At the LDA level, Nb2ZnGa5 in Cmmm shows a density of states within about 0.2 eV of the Fermi level of 0.257 states/eV per atom.